Li3YbSb2 (#164)
functional: r²SCAN
worst-axis resistivity scaling figure of merit ρ0 × λ: 38.9 ×10⁻¹⁶ Ω m²

Ru2RhAl3 (P4/mmm)
functional: r²SCAN
worst-axis resistivity scaling figure of merit ρ0 × λ: 10.7 ×10⁻¹⁶ Ω m²

Mg2Pt3Al (P-3m1)
functional: r²SCAN
worst-axis resistivity scaling figure of merit ρ0 × λ: 8.98 ×10⁻¹⁶ Ω m²

Ca3La5Se8 (#166)
functional: r²SCAN+rVV10
worst-axis resistivity scaling figure of merit ρ0 × λ: 28.9 ×10⁻¹⁶ Ω m²

Ni5Cu7 (#65)
functional: r²SCAN
worst-axis resistivity scaling figure of merit ρ0 × λ: 10.0 ×10⁻¹⁶ Ω m²
spin polarization of the current: 71 %

Sc2WMn3 (C2/m)
functional: r²SCAN
worst-axis resistivity scaling figure of merit ρ0 × λ: 38.0 ×10⁻¹⁶ Ω m²

FePt6Cu5 (#71)
functional: r²SCAN
worst-axis resistivity scaling figure of merit ρ0 × λ: 11.8 ×10⁻¹⁶ Ω m²
spin polarization of the current: 39 %

SrRuRhSb2 (I-4m2)
functional: r²SCAN
worst-axis resistivity scaling figure of merit ρ0 × λ: 24.4 ×10⁻¹⁶ Ω m²

Ta2MoB2 (#127)
functional: r²SCAN
worst-axis resistivity scaling figure of merit ρ0 × λ: 29.2 ×10⁻¹⁶ Ω m²

Sr3Mg7Zn4 (C2/m)
functional: r²SCAN
worst-axis resistivity scaling figure of merit ρ0 × λ: 24.6 ×10⁻¹⁶ Ω m²

Mg5Pd6Al (Immm)
functional: r²SCAN
worst-axis resistivity scaling figure of merit ρ0 × λ: 9.91 ×10⁻¹⁶ Ω m²

Ag3Zn2Ga (#63)
functional: r²SCAN
worst-axis resistivity scaling figure of merit ρ0 × λ: 16.5 ×10⁻¹⁶ Ω m²

MnIr3 (Pmm2)
functional: r²SCAN
worst-axis resistivity scaling figure of merit ρ0 × λ: 15.2 ×10⁻¹⁶ Ω m²

Ti4Rh3Cu4 (#71)
functional: r²SCAN
worst-axis resistivity scaling figure of merit ρ0 × λ: 62.8 ×10⁻¹⁶ Ω m²

Ti6AgBi2 (P-62m)
functional: r²SCAN
worst-axis resistivity scaling figure of merit ρ0 × λ: 95.6 ×10⁻¹⁶ Ω m²

Rb2TaPo3O12 (#166)
functional: r²SCAN
worst-axis resistivity scaling figure of merit ρ0 × λ: 73.9 ×10⁻¹⁶ Ω m²